According to MACE-MPA-0+D3(BJ) (machine-learned potential), a sheet of PH₄Br (P4/nmm, tetragonal) (3 monolayers) has a cleaving energy of 1.00 J/m².
According to r2SCAN, the TiNi₄(110) surface (I4/m, tetragonal) (4.0 Å thick film) has a ⟨dNN⟩ of 2.387 angstrom, a slab thickness between the outermost nuclei of 2.964 angstrom and a minimum distance between any two atoms of 2.368 angstrom.